DFT results

crystal & symmetry & method & density of states within about 0.2 eV of the Fermi level [states/eV per atom] & mean Fermi velocity [10⁵ m/s] & Drude plasma energy (mean over directions) [eV] & Drude plasma energy (in the basal plane) [eV] & Drude plasma energy (along c) [eV] & resistivity times mean free path, ρλ (mean over directions) [10⁻¹⁶ Ω m²] \\
\hline
WPd2 & No. 139 & DFT (PBEsol) & 0.680 & 1.894 & 2.004 & 2.041 & 1.929 & 33.11 \\